{"formula": "LiLa4CuO8", "sg": "Cmmm", "xc": "r²SCAN", "m*h,b [m₀]": 0.89, "mh* (∥ a) [m₀]": 7.0, "c-axis hole mass mh,c [m₀]": 8.1}
{"formula": "Tl3La2NpTe6", "sg": "C2/m", "xc": "r²SCAN+rVV10", "mh* (2° from c*) [m₀]": 0.28, "m*h,b [m₀]": 0.38, "hole mass 2° off the a-axis [m₀]": 0.39}
{"formula": "SrMgSbF", "sg": "P4/nmm", "xc": "r²SCAN", "in-plane (ab) hole effective mass [m₀]": 0.36}
{"formula": "C6H13NO2", "sg": "P1", "xc": "r²SCAN+rVV10", "effective mass of holes at 3° to the b-axis [m₀]": 2.4, "hole mass 10° off the bc-plane normal [m₀]": 16}
{"formula": "C10H6Cl6HgN2", "sg": "P-4b2", "xc": "r²SCAN+rVV10", "in-plane (ab) hole effective mass [m₀]": 47, "c-axis hole mass mh,c [m₀]": 1.7}
{"formula": "BaZnMo2O8", "sg": "P-3m1", "xc": "r²SCAN", "in-plane (ab) hole effective mass [m₀]": 2.1, "c-axis hole mass mh,c [m₀]": 11}
{"formula": "BaVOF5", "sg": "Pbcm", "xc": "r²SCAN", "c-axis hole mass mh,c [m₀]": 4.0, "mh* (∥ a) [m₀]": 22, "m*h,b [m₀]": 26}
{"formula": "K2B12F12", "sg": "C2/c", "xc": "r²SCAN", "m*h,b [m₀]": 39}
{"formula": "NaFeSe2", "sg": "C2/c", "xc": "r²SCAN", "c-axis hole mass mh,c [m₀]": 0.76, "m*h,b [m₀]": 4.1, "effective mass of holes normal to the (100) plane [m₀]": 13}
{"formula": "C14H14Br2N4Pb", "sg": "P2/c", "xc": "r²SCAN+rVV10", "m*h,b [m₀]": 1.3, "c-axis hole mass mh,c [m₀]": 5.3, "effective mass of holes normal to the (100) plane [m₀]": 49}
{"formula": "TmFeO3", "sg": "P63cm", "xc": "r²SCAN+U", "in-plane (ab) hole effective mass [m₀]": 5.0, "c-axis hole mass mh,c [m₀]": 2.6}
{"formula": "C18H9BO3", "sg": "C2/c", "xc": "r²SCAN+rVV10", "m*h,b [m₀]": 4.9, "mh* (30° from c*) [m₀]": 6.5, "hole mass along an axis tilted 11° from [10−1] [m₀]": 7.1}
{"formula": "C14H18N3OP", "sg": "Cmc21", "xc": "r²SCAN+rVV10", "mh* (∥ a) [m₀]": 7.8, "c-axis hole mass mh,c [m₀]": 9.7, "m*h,b [m₀]": 20}
{"formula": "CsAgBiBr6", "sg": "C2", "xc": "r²SCAN+rVV10", "m*h,b [m₀]": 5.1, "hole mass 7° off the bc-plane normal [m₀]": 13, "hole eff. mass (7° from c) [m₀]": 38}
{"formula": "SrFe2F6", "sg": "C2/m", "xc": "r²SCAN+U", "m*h,b [m₀]": 11, "mh* (∥ a) [m₀]": 24}
{"formula": "Cs4InBr5", "sg": "I4", "xc": "r²SCAN+rVV10", "in-plane (ab) hole effective mass [m₀]": 26, "c-axis hole mass mh,c [m₀]": 0.62}